DFT results

S substituting for Te in Sr4BiTe3 in Pm-3m (1 in 12) was studied in PET-MAD-S 1.6 (machine-learned potential), where its substitution energy E_sub equals -0.45 eV.
A 2D sheet of PtS2Se2V in C2/m, No. 12 (1-layer) was studied in rVV10, where its net magnetization equals 0.18 μ_B/atom.
Within GW (G0W0 from PBEsol), a 2D sheet of O6Pt2Sn in C2/m, No. 12 (1-layer) is found to have a calculated minimum direct band gap of 4.230 eV.
Hf3O2Zn2Zr3 in Cm, No. 8 was studied in GGA-PBEsol, where its aggregate compressional wave velocity VP equals 5.109 km/s, its speed of sound (shear waves, polycrystal) equals 2.859 km/s and its elastic Debye temperature θD equals 374.6 K.
Co2AgCu in P3m1 was studied in GGA-PBEsol, where its a equals 2.595 angstrom and its unit-cell parameter c equals 25.36 angstrom.
the Al3CuSi2Zr3(10-10) surface in P-62m, No. 189 (5.8 Å thin film) was studied in optB88-vdW (remark: doubtful: it includes the strain energy of another functional's geometry), where its surface energy γ equals 1.87 J/m².
Within PET-OMat-S (machine-learned potential), a neutral Ta vacancy (V_Ta) in IrSrTa in P4/nmm, No. 129 (relative to the pure elements, supercell of 24 atoms) is found to have a formation enthalpy of 2.15 eV.
Within r²SCAN, the Mg2STe4Zn3(11-20) surface in R3m, No. 160 (8.6 Å thin film) is found to have a VBM depth below vacuum of 5.62 eV.
Within r²SCAN, the InLiMgO3(0 1 0) surface in Imm2, No. 44 (8.6 Å thin film) is found to have a surface energy γ of 1.02 J/m².
Within r²SCAN+SOC, a neutral Hf antisite on the Nb site (Hf_Nb) (site 2 of 5) in HfNb11 in C2/m, No. 12 (Nb-rich environment, 36 atoms per supercell) (remark: doubtful: it includes the strain energy of another functional's geometry) is found to have a formation enthalpy of -0.05 eV.
Substitutional Au on the Pt site (Au_Pt) in 1T-PtSe2 (1/9 substitution) was studied in r²SCAN+D3(BJ), where its a equals 3.761 angstrom, its unit-cell parameter c equals 5.029 angstrom, its average bond length at the dopant site (6 nearest neighbors) equals 2.614 angstrom and its relative variation of the volume per atom equals -2.257 %.
Within HSEsol, Ga3Hf in Fmmm, No. 69 is found to have a calculated band gap Eg of 0.00 eV.
The (100) surface of Cd4HgSe5 in I-4m2 (6.5 Å film) was studied in HSEsol, where its calculated minimum direct band gap equals 1.984 eV.
Within r²SCAN, Cr3Ge2Mn5Si2W4 in Fmm2, No. 42 is found to have a density of electronic states g(E) within roughly 0.4 eV on either side of the Fermi level of 0.813 states/eV per atom.
Hf2Ti2NiPd in Pmn21 was studied in r²SCAN, where its formation energy per atom equals -0.36 eV/atom.
Substitutional Cd on the In site (Cd_In) in InN3Sc2 in Pmmm, No. 47 (1/4 substitution) was studied in HSE (remark: doubtful: it includes the strain energy of another functional's geometry), where its substitution energy E_sub equals 2.11 eV.
Within r²SCAN+rVV10, a neutral Al antisite on the Pd site (Al_Pd) in Al4Ca3Pd4 in I-42m, No. 121 (periodic cell with 33 atoms) is found to have a density of electronic states g(E) within roughly 0.4 eV on either side of the Fermi level of 0.413 states/eV per atom.
Substitutional N on the O site (N_O) (3-fold site) in Mn2O6SnZn in R3, No. 146 (1/24 substitution) was studied in r²SCAN, where its net spin magnetization integrated over the cell equals 31 μB and its largest atomic spin magnetic moment equals 4.040 μB.
ClFRb in I4/mmm, No. 139 was studied in GGA-PBEsol, where its C33 equals 63.04 GPa, its C44 equals 4.60 GPa, its isotropic Poisson ratio (VRH) equals 0.317, its aggregate compressional wave velocity VP equals 3.305 km/s, its speed of sound (shear waves, polycrystal) equals 1.710 km/s and its elastic Debye temperature θD equals 196.9 K.
The (10-10) surface of Zr3RhNi2Ga3 in P-62m (17.9 Å film) was studied in HISS (remark: doubtful: it includes the strain energy of another functional's geometry), where its surface energy γ equals 2.41 J/m².
Within r²SCAN, a neutral Si-on-V antisite (site 1 of 5) in V12NiSi3 in Pmmm (32-atom cell, from the pure elements) is found to have a formation enthalpy of -0.64 eV.
the As2Ga4NP(1 0 0) surface in I-42m, No. 121 (5.3 Å thin film) was studied in AM05, where its E_vac − E_CBM equals 4.36 eV.
The (110) surface of Co4PdAl5 in P4/mmm (4.0 Å film) was studied in GGA-PBEsol (remark: doubtful), where its density of electronic states g(E) within roughly 0.2 eV on either side of the Fermi level equals 1.276 states/eV per atom.
The (11-20) surface of YScCu2Ga2 in P-3m1 (6.4 Å film) was studied in r²SCAN, where its surface energy γ equals 1.71 J/m².
Within r²SCAN, Cs8Cu2K2O4STe in I4/mmm, No. 139 is found to have a calculated band gap Eg of 1.10 eV.
The (001) surface of Ti3Ni2Si4 in C2/m (13.6 Å film) was studied in r²SCAN, where its density of electronic states g(E) within roughly 0.2 eV on either side of the Fermi level equals 0.559 states/eV per atom.
Within HSE, a neutral Rh vacancy in Rh2Cu in P-3m1 (27-atom cell) is found to have a density of electronic states g(E) within roughly 0.4 eV on either side of the Fermi level of 0.744 states/eV per atom.
Substitutional Hf on the Zr site (Hf_Zr) in AgF11FeZr2 in C2/m, No. 12 (1/4 substitution) was studied in MN15, where its calculated E_LUMO − E_HOMO equals 6.045 eV, its net spin magnetization integrated over the cell equals 8 μB and its largest atomic spin magnetic moment equals 3.761 μB.
GaIn3S2Se2 in Pm, No. 6 was studied in rev-vdW-DF2, where its calculated band gap Eg equals 0.42 eV.
Within r²SCAN, Ca2Pt9Sr in R-3m, No. 166 is found to have a density of electronic states g(E) within roughly 0.4 eV on either side of the Fermi level of 0.538 states/eV per atom.
Within GGA-PBEsol, a neutral Al antisite on the In site (Al_In) in AlBeInSe4 in I-4, No. 82 (relative to the pure elements, supercell of 56 atoms) is found to have a formation enthalpy of -0.74 eV.
Within r²SCAN, Co5Ga6 in Immm, No. 71 is found to have a volume per atom of 12.3 Å3/atom.